Relaxed structures from a DFT study of interstitial O near the interface of SiO2 on Si0.75Ge0.25(110) strained to Si

They can include metastable forms and reference structures, such as a clean host or a free molecule. Learned potentials proposed many of the starting structures, and made any amorphous part.

A periodic cell (Ge24H6O74Si128, charge +1, net moment 1 μB), relaxed in r2SCAN:
232
Lattice="10.8886 0 0 0 11.5491 0 -0.1192 0.8476 31.2664" pbc="T T T"
Si 1.508 4.103 0.528
Si 1.493 0.33 0.595
Si 7.935 2.163 0.615
Si 7.971 6.085 0.619
Si 1.461 7.905 0.636
Si 2.864 6.041 0.666
Si 2.724 9.885 0.684
Si 6.63 0.22 0.837
Si 2.903 2.209 0.753
Si 6.689 4.142 0.819
Si 6.713 8.043 0.828
Si 8.079 9.942 0.787
Si 9.496 2.209 2.438
Si 0.024 4.125 2.442
Si 0.008 0.307 2.485
Si 9.495 6.031 2.457
Ge 0.019 7.952 2.561
Si 9.541 9.93 2.603
Si 4.029 6.055 2.701
Si 3.981 9.907 2.676
Si 5.341 0.246 2.765
Si 4.052 2.196 2.767
Ge 5.413 4.129 2.792
Ge 5.399 7.997 2.782
Si 8.148 2.187 4.436
Si 1.259 0.294 4.506
Si 1.285 4.173 4.477
Si 8.2 6.044 4.486
Si 6.774 0.289 4.597
Ge 2.629 2.213 4.626
Si 2.682 6.053 4.601
Si 1.299 7.946 4.6
Ge 2.646 9.901 4.625
Ge 8.185 9.901 4.581
Si 6.851 4.135 4.651
Si 6.816 7.949 4.667
Si -0.009 0.261 6.465
Si 5.459 0.257 6.548
Ge 9.441 2.159 6.451
Ge 10.834 4.126 6.461
Si 4.08 6.049 6.52
Si 9.475 6.088 6.471
Si -0.023 7.966 6.542
Si 9.563 9.918 6.52
Ge 4.072 2.212 6.583
Si 5.467 4.142 6.55
Si 5.443 7.985 6.581
Si 4.077 9.907 6.554
Si 1.272 4.053 8.449
Ge 2.639 5.978 8.433
Ge 8.099 6.09 8.437
Si 8.249 9.989 8.442
Ge 1.332 0.248 8.452
Si 6.795 0.291 8.474
Si 2.692 2.182 8.518
Si 8.121 2.215 8.457
Si 6.742 4.121 8.503
Si 1.326 7.98 8.479
Si 6.86 8.149 8.462
Si 2.737 9.849 8.492
Si 9.472 2.188 10.394
Si -0.032 4.075 10.41
Si 3.884 5.704 10.419
Ge 9.53 6.071 10.402
O 5.126 6.736 10.383
Si 0.012 8.015 10.435
Si 9.534 9.926 10.417
Ge 5.434 11.736 10.445
Si -0.018 11.83 10.442
Si 3.974 2.045 10.468
Ge 5.38 3.892 10.459
Si 5.686 8.254 10.479
Si 4.011 9.851 10.474
Si 8.126 2.213 12.331
Si 2.671 2.154 12.414
Si 1.271 4.057 12.375
Si 6.747 4.108 12.404
Ge 2.617 6.009 12.384
Ge 8.104 6.077 12.372
Si 1.297 8.006 12.413
Si 2.704 9.879 12.435
Ge 8.255 9.981 12.44
Si 1.333 11.79 12.384
Si 6.778 11.855 12.416
Si 6.84 8.116 12.502
Si 4.053 2.174 14.32
Ge 9.495 2.207 14.279
Si -0.022 4.132 14.322
Si 5.422 4.07 14.341
Ge 4.105 6.073 14.319
Si 9.505 6.059 14.303
Si 5.417 11.824 14.336
Si -0.031 7.968 14.365
Si 5.435 8.047 14.399
Si 4.027 9.925 14.404
Si 9.53 9.891 14.434
Ge 0.038 11.798 14.393
Si 1.456 4.108 16.162
Ge 8.076 6.052 16.208
Si 2.787 2.18 16.287
Ge 8.184 2.186 16.296
Si 6.73 4.095 16.283
Si 2.737 6.04 16.262
Si 8.077 9.906 16.282
Si 6.744 11.822 16.272
Ge 1.305 7.972 16.375
Si 6.687 8.017 16.402
Si 2.708 9.924 16.391
Si 1.368 11.866 16.372
Si 0.189 4.198 18.084
Si 9.518 5.947 18.066
Si 4.115 2.186 18.242
Si 9.661 2.331 18.198
Si 4.028 5.995 18.214
Si 9.411 9.97 18.192
Si 5.447 11.795 18.233
Si 5.438 4.115 18.261
Si 10.67 7.976 18.267
Si -0.036 11.815 18.288
Si 5.289 7.946 18.382
Si 3.997 9.971 18.4
H 3.18 2.168 19.407
O 8.622 2.765 19.4
O 8.597 5.516 19.367
O 1.039 4.338 19.503
O 6.448 11.736 19.537
O 6.384 4.123 19.616
O 3.077 6.008 19.554
O 8.53 10.099 19.581
O 0.847 11.585 19.656
O 6.104 7.678 19.806
O 3.112 10.263 19.768
Si 7.964 4.142 19.958
Si 1.907 5.343 20.444
Si 7.43 10.865 20.481
Si 0.274 7.925 20.556
Si 1.77 10.648 20.609
O 1.001 6.546 21.031
O 1.069 9.256 21.031
H 9.83 7.959 21.186
Si 6.108 8.197 21.337
O 6.64 9.726 21.313
O 8.281 4.145 21.512
O 8.096 11.902 21.521
O 2.527 4.518 21.67
O 4.624 8.223 21.998
O 1.988 11.469 21.968
O 6.991 7.222 22.301
O 3.13 2.112 22.595
O 4.978 4.003 22.584
Si 3.384 3.702 22.744
Si 7.72 0.85 23.016
O 6.63 2.034 23.011
Si 8.747 4.617 22.966
O 9.2 6.18 23.027
Si 2.115 0.993 23.171
O 9.996 3.737 23.459
Si 8.106 7.29 23.494
O 0.738 1.708 23.638
Si 6.106 3.432 23.615
Si 4.444 8.348 23.607
O 8.419 8.884 23.664
O 9.06 1.289 23.773
O 7.394 4.388 23.848
O 7.032 11.185 23.796
O 3.197 9.284 23.981
Si 10.239 2.304 24.179
O 4.132 6.872 24.217
O 5.818 8.945 24.24
O 2.952 4.073 24.27
Si 7.229 9.728 24.417
O 2.707 11.788 24.48
H 0.357 9.243 24.823
O 0.784 10.102 24.827
Si 2.384 10.275 24.974
O 5.356 3.284 25.054
O 7.824 6.865 25.053
Si 3.908 3.814 25.562
O 10.148 2.546 25.787
Si 3.621 6.708 25.75
O 2.017 6.971 25.847
O 7.582 9.931 25.982
O 10.299 7.174 26.11
O 9.088 4.897 26.33
O 4.013 5.246 26.322
Si 8.821 6.491 26.277
H 6.671 0.724 26.49
O 3.266 2.697 26.52
O 2.854 10.021 26.51
O 4.383 7.857 26.584
Si 9.473 3.45 26.945
Si 0.813 7.043 26.918
Si 6.76 10.906 26.999
O 5.296 10.295 27.203
Si 4.067 9.282 27.283
O 8.131 2.812 27.605
O 8.154 7.051 27.635
O 1.377 1.314 27.779
Si 2.651 2.289 27.94
O 0.88 5.763 27.876
O 1.013 8.31 27.89
O 10.474 3.59 28.216
O 7.471 10.895 28.454
O 9.865 12.041 28.535
O 2.174 3.632 28.722
O 9.68 9.438 28.705
O 3.737 1.49 28.843
Si 0.793 4.469 28.814
O 3.845 8.887 28.846
O 7.389 4.963 28.93
Si 0.538 12.134 28.945
Si 7.458 3.363 28.971
Si 7.436 6.563 28.986
O 5.935 2.849 29.063
O 5.929 7.158 29.08
Si 0.354 9.191 29.051
O 1.109 10.625 29.131
Si 8.933 10.827 29.082
Si 4.767 7.996 29.839
Si 4.806 2.072 29.902
O 8.31 2.912 30.293
O 8.327 6.998 30.286
O 0.659 1.346 30.377
O 0.548 4.88 30.364
O 0.472 8.518 30.518
O 3.792 6.981 30.651
O 8.874 10.924 30.693
O 5.521 0.911 30.773
H 3.561 10.753 30.821
O 4.012 3.061 30.91
O 5.508 9.01 30.859
H 5.585 5.034 30.978

A periodic cell (Ge24H6O74Si128, charge -2), relaxed in r2SCAN:
232
Lattice="10.8886 0 0 0 11.5491 0 -0.1192 0.8476 31.2664" pbc="T T T"
Si 1.468 0.313 0.627
Si 7.907 2.144 0.635
Si 1.484 4.087 0.556
Si 7.944 6.066 0.644
Si 2.84 6.027 0.677
Si 1.433 7.886 0.658
Si 2.697 9.868 0.713
Si 6.602 0.199 0.849
Si 2.876 2.193 0.777
Si 6.661 4.121 0.839
Si 8.053 9.923 0.81
Si 6.687 8.023 0.853
Si 10.866 0.287 2.505
Si 9.459 2.18 2.455
Si 10.87 4.098 2.452
Si 9.464 6.009 2.477
Ge 10.875 7.935 2.573
Si 9.509 9.909 2.623
Si 4.004 6.032 2.702
Si 3.956 9.884 2.699
Si 5.313 0.227 2.775
Si 4.023 2.173 2.787
Ge 5.382 4.111 2.812
Ge 5.371 7.981 2.802
Si 1.23 0.26 4.531
Si 8.108 2.159 4.459
Si 1.237 4.133 4.485
Si 8.158 6.033 4.506
Si 6.741 0.254 4.614
Ge 2.594 2.189 4.647
Si 2.629 6.013 4.582
Si 1.272 7.919 4.612
Ge 2.618 9.88 4.646
Ge 8.168 9.885 4.612
Si 6.823 4.11 4.672
Si 6.79 7.936 4.692
Si 10.848 0.225 6.489
Ge 9.415 2.111 6.462
Ge 10.758 4.116 6.453
Si 4.023 6.019 6.48
Si 9.435 6.091 6.488
Si 10.824 7.971 6.539
Si 5.438 0.23 6.577
Ge 4.057 2.183 6.599
Si 5.438 4.129 6.577
Si 5.404 7.94 6.591
Si 4.061 9.868 6.573
Si 9.498 9.896 6.59
Si 1.212 4.011 8.421
Ge 2.558 5.926 8.383
Si 8.091 2.111 8.462
Si 2.652 2.186 8.523
Si 6.786 4.043 8.498
Ge 8.056 6.069 8.454
Si 1.297 7.948 8.47
Si 8.065 9.725 8.451
Si 2.713 9.817 8.515
Si 6.797 11.711 8.489
Ge 1.322 11.764 8.47
Si 6.455 7.827 8.699
O 5.156 6.906 9.406
Si 4.104 5.929 10.156
Si 3.977 2.191 10.446
Si 9.473 2.16 10.392
Si -0.039 4.068 10.406
Ge 9.532 6.059 10.394
Si -0.001 8.025 10.436
Si 9.452 9.876 10.369
Ge 5.379 11.817 10.429
Si 10.824 11.78 10.44
Ge 5.425 4.028 10.46
Si 3.976 9.897 10.495
Si 6.086 9.03 10.658
Ge 2.811 6.161 12.225
Si 8.134 2.17 12.333
Si 1.392 4.176 12.289
Si 2.679 2.212 12.384
Si 6.795 4.078 12.405
Ge 8.148 6.039 12.399
Si 1.333 8.039 12.386
Si 2.691 9.941 12.437
Ge 8.228 9.905 12.442
Si 1.333 11.837 12.364
Si 6.783 11.803 12.381
Si 6.811 7.995 12.563
Ge 9.571 2.26 14.236
Si 4.081 2.187 14.291
Si 5.446 4.09 14.323
Si 0.073 4.202 14.265
Ge 4.133 6.092 14.291
Si 9.571 6.083 14.31
Si 5.45 11.844 14.316
Si 0.019 7.997 14.354
Si 4.061 9.941 14.393
Si 9.586 9.913 14.427
Ge 0.071 11.834 14.388
Si 5.458 8.051 14.454
Si 1.5 4.12 16.137
Si 2.781 6.046 16.244
Ge 8.121 6.079 16.206
Si 6.801 11.851 16.241
Si 2.833 2.197 16.268
Ge 8.243 2.227 16.257
Si 6.775 4.12 16.255
Si 8.129 9.934 16.274
Ge 1.358 7.981 16.355
Si 6.738 8.049 16.424
Si 2.745 9.945 16.382
Si 1.409 11.888 16.357
Si 0.227 4.212 18.05
Si 9.563 5.958 18.058
Si 4.173 2.201 18.212
Si 9.703 2.349 18.17
Si 5.49 4.133 18.228
Si 4.079 6.006 18.184
Si 10.707 7.995 18.237
Si 9.449 9.991 18.178
Si 5.505 11.812 18.2
Si 0.004 11.836 18.264
Si 5.331 7.965 18.367
Si 4.041 9.996 18.376
H 3.254 2.187 19.394
O 8.683 2.773 19.409
O 8.67 5.527 19.394
O 1.084 4.346 19.48
O 6.48 11.736 19.54
O 6.435 4.14 19.596
O 3.148 6.001 19.554
O 8.591 10.113 19.601
O 0.88 11.612 19.652
O 6.118 7.675 19.82
O 3.17 10.305 19.769
Si 8.011 4.15 19.938
Si 1.948 5.356 20.407
Si 0.317 7.94 20.511
Si 7.466 10.866 20.467
Si 1.808 10.665 20.58
O 1.053 6.564 21.004
O 1.12 9.266 21.008
H 9.895 7.97 21.192
Si 6.127 8.208 21.331
O 6.683 9.728 21.323
O 8.276 4.141 21.515
O 8.108 11.903 21.535
O 2.532 4.53 21.664
O 4.645 8.248 22.009
O 1.998 11.469 21.969
O 6.989 7.226 22.32
O 3.123 2.119 22.607
O 4.978 4.001 22.588
Si 3.379 3.711 22.733
Si 7.716 0.844 23.018
O 6.619 2.022 23.028
Si 8.743 4.611 22.96
O 9.199 6.173 23.042
Si 2.108 0.992 23.164
O 9.991 3.733 23.467
Si 8.107 7.285 23.502
O 0.728 1.699 23.645
Si 6.102 3.428 23.617
Si 4.456 8.354 23.611
O 8.43 8.877 23.685
O 9.047 1.289 23.794
O 7.031 11.178 23.805
O 7.393 4.378 23.854
O 3.212 9.294 23.99
Si 10.231 2.302 24.188
O 4.122 6.877 24.214
O 2.947 4.083 24.263
O 5.825 8.939 24.266
Si 7.236 9.723 24.427
O 2.699 11.794 24.484
H 0.379 9.224 24.792
O 0.79 10.089 24.827
Si 2.389 10.281 24.977
O 5.346 3.285 25.056
O 7.813 6.858 25.06
Si 3.894 3.813 25.559
Si 3.604 6.709 25.745
O 10.139 2.545 25.796
O 1.999 6.966 25.841
O 7.595 9.935 25.99
O 10.281 7.161 26.115
O 9.069 4.887 26.337
O 3.999 5.246 26.316
Si 8.802 6.482 26.292
O 3.244 2.695 26.508
O 2.856 10.03 26.514
H 6.659 12.266 26.489
O 4.363 7.855 26.579
Si 0.797 7.037 26.922
Si 9.456 3.442 26.96
Si 6.761 10.902 27.007
O 5.3 10.279 27.192
Si 4.061 9.278 27.291
O 8.116 2.799 27.613
O 8.133 7.044 27.645
O 1.359 1.313 27.778
Si 2.637 2.284 27.938
O 0.868 5.754 27.871
O 0.998 8.308 27.882
O 10.463 3.589 28.22
O 7.467 10.898 28.457
O 9.855 12.037 28.547
O 2.165 3.634 28.703
O 9.671 9.438 28.697
O 3.73 1.483 28.823
Si 0.783 4.466 28.826
O 3.838 8.884 28.844
O 7.366 4.95 28.901
Si 7.433 3.351 28.984
Si 7.409 6.549 29
Si 0.53 12.13 28.957
O 5.907 2.842 29.056
O 5.899 7.143 29.067
Si 0.344 9.187 29.056
O 1.102 10.619 29.107
Si 8.925 10.821 29.103
Si 4.783 2.061 29.911
Si 4.745 7.98 29.852
O 8.283 2.902 30.297
O 8.297 6.975 30.294
O 0.659 1.337 30.38
O 0.539 4.874 30.365
O 0.461 8.512 30.512
O 3.751 6.968 30.632
O 8.854 10.902 30.704
O 5.505 0.897 30.762
H 3.516 10.735 30.832
O 3.968 3.042 30.9
O 5.497 8.99 30.856
H 5.576 5.017 30.979

A periodic cell (Ge24H6O74Si128), relaxed in r2SCAN:
232
Lattice="10.8886 0 0 0 11.5491 0 -0.1192 0.8476 31.2664" pbc="T T T"
Si 1.477 4.098 0.526
Si 1.461 0.321 0.605
Si 7.901 2.152 0.615
Si 2.84 6.036 0.6
Si 7.942 6.07 0.63
Si 1.432 7.898 0.627
Si 2.695 9.88 0.689
Si 6.601 0.208 0.834
Si 2.865 2.204 0.754
Si 6.657 4.127 0.827
Si 6.687 8.026 0.843
Si 8.044 9.93 0.784
Si 9.458 2.193 2.439
Si 10.87 4.108 2.433
Si 10.862 0.299 2.495
Si 9.467 6.02 2.461
Ge 10.867 7.955 2.539
Si 4.022 6.049 2.603
Si 9.501 9.924 2.602
Si 3.958 9.9 2.678
Si 5.307 0.249 2.76
Si 4.008 2.182 2.77
Ge 5.375 4.116 2.8
Ge 5.375 7.997 2.796
Si 8.122 2.182 4.45
Si 2.621 6.044 4.442
Si 1.21 0.264 4.534
Si 1.25 4.146 4.457
Si 8.165 6.037 4.488
Si 6.734 0.29 4.595
Ge 2.587 2.192 4.636
Si 1.262 7.947 4.569
Ge 2.62 9.896 4.625
Ge 8.131 9.914 4.575
Si 6.822 4.122 4.659
Si 6.79 7.941 4.688
Si 4.03 6.024 6.301
Si 10.841 0.241 6.513
Ge 9.428 2.15 6.465
Ge 10.818 4.13 6.461
Si 9.459 6.082 6.459
Si 10.772 8.012 6.478
Si 9.45 9.92 6.549
Si 5.439 0.244 6.56
Ge 4.056 2.194 6.582
Si 5.429 4.14 6.556
Si 5.39 7.944 6.589
Si 4.06 9.883 6.556
Ge 2.443 6.049 8.058
Ge 8.11 6.057 8.435
Si 1.217 8.041 8.396
Ge 1.358 0.241 8.482
Si 6.779 0.259 8.493
Si 2.712 2.204 8.541
Si 8.106 2.194 8.471
Si 1.272 4.035 8.459
Si 6.745 4.108 8.509
Si 2.741 9.828 8.507
Si 8.125 9.883 8.498
Si 6.723 7.989 8.559
O 3.741 6.411 9.222
Si 9.491 2.18 10.4
Si -0.012 4.082 10.427
Ge 9.537 6.054 10.409
Si 0.016 8.004 10.429
Si 9.519 9.894 10.417
Si -0.026 11.813 10.443
Si 4.024 2.199 10.487
Ge 5.483 4.078 10.545
Si 4.055 9.824 10.492
Ge 5.403 11.798 10.454
Si 5.583 8.053 10.635
Si 4.323 6.122 10.695
Si 2.694 2.181 12.414
Si 8.179 2.17 12.36
Si 1.339 4.098 12.364
Ge 2.702 6.057 12.412
Ge 8.173 6.05 12.426
Si 1.329 8.012 12.408
Si 2.724 9.895 12.434
Ge 8.249 9.949 12.444
Si 1.359 11.8 12.373
Si 6.792 11.833 12.414
Si 6.848 4.069 12.478
Si 6.872 8.048 12.553
Si 4.079 2.171 14.325
Ge 9.563 2.204 14.289
Si 0.041 4.146 14.318
Si 9.571 6.059 14.342
Si 5.441 11.824 14.339
Si 5.454 4.069 14.368
Ge 4.133 6.067 14.383
Si 0.006 7.981 14.37
Si 5.46 8.04 14.439
Si 4.053 9.919 14.409
Si 9.552 9.89 14.426
Ge 0.08 11.791 14.394
Si 1.489 4.099 16.177
Ge 8.108 6.055 16.226
Si 2.818 2.175 16.296
Ge 8.228 2.193 16.297
Si 6.767 4.092 16.304
Si 2.756 6.036 16.308
Si 8.111 9.916 16.288
Si 6.78 11.829 16.271
Ge 1.338 7.975 16.384
Si 6.727 8.024 16.425
Si 2.744 9.922 16.404
Si 1.401 11.856 16.378
Si 0.217 4.199 18.091
Si 9.547 5.945 18.083
Si 4.147 2.185 18.248
Si 9.693 2.33 18.206
Si 4.059 5.996 18.24
Si 9.44 9.975 18.198
Si 5.48 11.799 18.23
Si 5.471 4.115 18.275
Si 10.695 7.98 18.272
Si -0.006 11.817 18.289
Si 5.322 7.948 18.389
Si 4.033 9.974 18.406
H 3.217 2.167 19.418
O 8.653 2.758 19.415
O 8.634 5.51 19.394
O 1.078 4.346 19.507
O 6.472 11.737 19.545
O 6.414 4.119 19.636
O 3.126 6.013 19.596
O 8.56 10.103 19.593
O 0.879 11.588 19.66
O 6.138 7.673 19.816
O 3.153 10.275 19.781
Si 7.994 4.135 19.97
Si 1.934 5.351 20.454
Si 7.452 10.865 20.484
Si 0.302 7.933 20.556
Si 1.802 10.653 20.609
O 1.024 6.552 21.039
O 1.108 9.258 21.036
H 9.865 7.973 21.202
Si 6.131 8.196 21.34
O 6.665 9.725 21.323
O 8.3 4.13 21.53
O 8.106 11.905 21.531
O 2.533 4.522 21.691
O 4.644 8.222 22
O 2.005 11.476 21.973
O 7.005 7.218 22.31
O 3.139 2.118 22.614
O 4.987 4.006 22.604
Si 3.392 3.709 22.76
Si 7.725 0.848 23.023
O 6.63 2.028 23.033
Si 8.758 4.611 22.981
O 9.211 6.174 23.043
Si 2.122 0.996 23.177
O 10.009 3.738 23.48
Si 8.117 7.285 23.502
Si 6.112 3.43 23.633
Si 4.458 8.346 23.606
O 0.744 1.706 23.652
O 8.436 8.878 23.673
O 9.066 1.289 23.779
O 7.043 11.179 23.803
O 7.405 4.38 23.863
O 3.213 9.288 23.974
Si 10.244 2.3 24.192
O 4.135 6.873 24.219
O 5.833 8.938 24.242
O 2.958 4.082 24.285
Si 7.242 9.721 24.421
O 2.711 11.788 24.485
H 0.363 9.233 24.777
O 0.786 10.093 24.791
Si 2.384 10.272 24.96
O 5.358 3.287 25.072
O 7.821 6.862 25.06
Si 3.91 3.82 25.58
O 10.138 2.534 25.8
Si 3.624 6.715 25.754
O 2.019 6.973 25.848
O 7.596 9.924 25.985
O 10.296 7.164 26.103
O 9.08 4.889 26.328
O 4.019 5.255 26.332
Si 8.819 6.484 26.283
H 6.723 0.735 26.477
O 3.253 2.705 26.53
O 2.83 10.014 26.5
O 4.384 7.871 26.578
Si 0.808 7.038 26.915
Si 9.455 3.443 26.952
Si 6.766 10.915 26.984
O 5.279 10.34 27.122
Si 4.069 9.307 27.261
O 8.106 2.812 27.604
O 8.16 7.041 27.644
O 1.348 1.32 27.779
Si 2.627 2.287 27.945
O 0.87 5.749 27.862
O 1 8.302 27.889
O 10.452 3.586 28.221
O 7.441 10.879 28.454
O 9.834 12.038 28.534
O 2.153 3.629 28.727
O 9.658 9.437 28.683
O 3.71 1.481 28.841
Si 0.772 4.467 28.817
O 3.873 8.943 28.826
O 7.345 4.96 28.914
Si 0.509 12.133 28.945
Si 7.426 3.36 28.971
Si 7.42 6.558 28.989
Si 0.331 9.191 29.041
O 5.904 2.839 29.056
O 5.923 7.179 29.061
O 1.085 10.625 29.109
Si 8.907 10.818 29.082
Si 4.745 7.999 29.818
Si 4.778 2.062 29.905
O 8.28 2.911 30.288
O 8.305 6.975 30.295
O 0.628 1.335 30.379
O 0.514 4.883 30.358
O 3.717 6.971 30.54
O 0.436 8.526 30.507
O 8.848 10.902 30.69
O 5.494 0.898 30.766
H 3.525 10.751 30.82
O 3.98 3.049 30.91
O 5.455 8.972 30.893
H 5.554 5.038 30.984

A periodic cell (Ge24H6O74Si128), relaxed in r2SCAN:
232
Lattice="10.8886 0 0 0 11.5491 0 -0.1192 0.8476 31.2664" pbc="T T T"
Si 1.513 4.107 0.534
Si 1.496 0.332 0.606
Si 7.937 2.167 0.619
Si 7.971 6.085 0.621
Si 1.467 7.909 0.641
Si 2.867 6.047 0.668
Si 2.73 9.891 0.691
Si 6.637 0.222 0.837
Si 2.904 2.212 0.759
Si 6.688 4.141 0.824
Si 6.718 8.043 0.831
Si 8.08 9.943 0.793
Si 9.499 2.21 2.441
Si 0.022 4.129 2.442
Si 0.009 0.311 2.493
Si 9.499 6.032 2.454
Ge 0.019 7.958 2.558
Si 9.544 9.932 2.607
Si 4.034 6.055 2.7
Si 3.995 9.911 2.679
Si 5.352 0.255 2.766
Si 4.049 2.189 2.774
Ge 5.408 4.129 2.798
Ge 5.402 8.002 2.782
Si 1.247 0.275 4.527
Si 8.165 2.201 4.451
Si 1.287 4.167 4.474
Si 8.205 6.049 4.485
Si 6.788 0.298 4.6
Ge 2.614 2.209 4.629
Si 6.858 4.136 4.649
Si 2.671 6.053 4.588
Si 1.302 7.949 4.595
Ge 2.651 9.905 4.621
Ge 8.188 9.91 4.587
Si 6.829 7.951 4.66
Si 10.86 0.246 6.493
Si 5.449 0.274 6.534
Ge 9.478 2.17 6.46
Ge -0.015 4.155 6.48
Si 5.473 4.153 6.549
Si 4.077 6.051 6.495
Si 9.501 6.091 6.459
Si -0.021 7.983 6.535
Si 4.089 9.905 6.548
Ge 4.072 2.221 6.574
Si 5.438 7.973 6.56
Si 9.516 9.895 6.562
Ge 8.148 6.058 8.432
Ge 1.348 0.269 8.459
Si 6.778 0.281 8.458
Si 2.706 2.221 8.52
Si 8.145 2.182 8.45
Si 1.339 4.105 8.466
Si 6.801 4.092 8.474
Ge 2.704 6.057 8.463
Si 1.332 8.017 8.468
Si 6.759 8.001 8.511
Si 2.745 9.88 8.485
Si 8.115 9.919 8.454
Si 9.504 2.205 10.384
Si 0.02 4.095 10.41
Ge 5.455 4.087 10.44
Si 4.137 6.064 10.366
Ge 9.579 6.089 10.411
Si 10.842 8.12 10.379
Si 9.446 9.964 10.373
Si -0.034 11.827 10.423
Ge 5.413 11.804 10.425
Si 4.018 2.176 10.454
Si 5.449 7.988 10.469
Si 4.039 9.85 10.455
Si 8.151 2.194 12.316
Si 1.36 3.882 12.34
Si 2.703 2.019 12.393
Si 6.808 4.095 12.411
Ge 2.946 5.627 12.354
Ge 8.152 6.064 12.384
Si 6.755 7.997 12.43
Si 1.077 8.216 12.434
Si 2.73 9.84 12.417
Ge 8.142 9.926 12.384
Si 1.329 11.702 12.357
Si 6.763 11.852 12.395
O 1.526 6.673 12.618
Si 4.066 2.143 14.315
Ge 9.538 2.26 14.25
Si 0.048 4.188 14.273
Si 9.561 6.112 14.295
Si 5.426 11.808 14.334
Si 5.491 4.013 14.361
Ge 4.2 6.007 14.382
Si 5.447 8.022 14.394
Si 10.736 8.136 14.418
Si 4.037 9.899 14.398
Si 9.377 9.977 14.435
Ge 0.009 11.807 14.355
Si 1.462 4.104 16.152
Si 2.721 6.047 16.242
Ge 8.103 6.05 16.188
Si 2.781 2.173 16.27
Ge 8.235 2.18 16.282
Si 6.784 4.071 16.295
Ge 1.294 7.999 16.345
Si 8.02 9.948 16.322
Si 1.352 11.857 16.341
Si 6.723 11.862 16.289
Si 6.701 8.012 16.394
Si 2.713 9.932 16.384
Si 0.196 4.202 18.074
Si 9.526 5.949 18.058
Si 4.095 2.206 18.241
Si 9.68 2.33 18.197
Si 5.445 4.122 18.239
Si 4.026 6.005 18.191
Si 9.409 9.979 18.19
Si 5.431 11.827 18.244
Si 10.674 7.985 18.256
Si -0.028 11.816 18.277
Si 5.291 7.95 18.364
Si 4.006 9.981 18.388
H 3.155 2.227 19.402
O 8.621 2.765 19.387
O 8.601 5.518 19.361
O 1.051 4.343 19.494
O 6.444 11.747 19.544
O 6.38 4.13 19.608
O 3.101 5.999 19.554
O 8.539 10.109 19.592
O 0.87 11.581 19.638
O 6.104 7.683 19.797
O 3.131 10.254 19.772
Si 7.962 4.143 19.941
Si 1.917 5.347 20.432
Si 0.28 7.93 20.54
Si 7.429 10.872 20.478
Si 1.782 10.645 20.597
O 1.015 6.553 21.017
O 1.075 9.259 21.029
H 9.843 7.958 21.185
Si 6.11 8.201 21.324
O 6.64 9.731 21.312
O 8.273 4.141 21.501
O 8.092 11.906 21.526
O 2.522 4.524 21.671
O 4.629 8.223 21.996
O 1.991 11.47 21.96
O 6.994 7.226 22.292
O 3.125 2.115 22.594
O 4.974 4.003 22.583
Si 3.379 3.706 22.741
Si 7.714 0.85 23.019
O 6.623 2.032 23.018
Si 8.743 4.615 22.952
O 9.199 6.177 23.017
Si 2.11 0.992 23.163
O 9.99 3.733 23.448
Si 8.11 7.29 23.484
O 0.731 1.703 23.631
Si 6.103 3.435 23.613
Si 4.45 8.347 23.603
O 8.425 8.884 23.658
O 9.052 1.29 23.782
O 7.392 4.389 23.84
O 7.028 11.182 23.798
O 3.208 9.289 23.978
Si 10.235 2.305 24.176
O 4.131 6.872 24.214
O 5.825 8.938 24.24
O 2.949 4.076 24.269
Si 7.234 9.724 24.414
O 2.702 11.79 24.474
H 0.369 9.231 24.82
O 0.79 10.093 24.823
O 7.83 6.866 25.045
Si 2.39 10.276 24.97
O 5.355 3.291 25.054
Si 3.905 3.817 25.562
Si 3.62 6.712 25.748
O 10.151 2.553 25.783
O 2.016 6.976 25.841
O 7.593 9.926 25.978
O 10.3 7.177 26.108
O 9.089 4.9 26.326
O 4.009 5.249 26.32
Si 8.822 6.494 26.275
H 6.688 0.721 26.485
O 3.264 2.698 26.517
O 2.861 10.026 26.506
O 4.383 7.86 26.579
Si 9.476 3.454 26.946
Si 0.814 7.048 26.917
Si 6.772 10.903 26.996
O 5.304 10.297 27.187
Si 4.073 9.286 27.281
O 8.135 2.814 27.605
O 8.152 7.055 27.63
O 1.376 1.321 27.782
Si 2.652 2.292 27.942
O 0.883 5.766 27.872
O 1.018 8.315 27.885
O 10.479 3.597 28.213
O 7.479 10.89 28.451
O 9.867 12.043 28.539
O 2.18 3.64 28.715
O 9.688 9.441 28.7
O 3.742 1.494 28.838
Si 0.798 4.476 28.817
O 3.854 8.896 28.841
O 7.384 4.965 28.91
Si 7.458 3.366 28.972
Si 7.434 6.564 28.984
Si 0.541 12.139 28.952
O 5.935 2.85 29.057
O 5.929 7.163 29.072
Si 0.362 9.196 29.051
O 1.115 10.63 29.122
Si 8.939 10.826 29.087
Si 4.77 8.001 29.841
Si 4.809 2.074 29.904
O 8.311 2.921 30.291
O 8.327 6.99 30.283
O 0.662 1.347 30.381
O 0.555 4.887 30.363
O 0.481 8.525 30.515
O 3.79 6.987 30.644
O 8.878 10.917 30.695
O 5.527 0.914 30.769
H 3.557 10.756 30.82
O 4.009 3.062 30.906
O 5.515 9.015 30.855
H 5.592 5.038 30.975
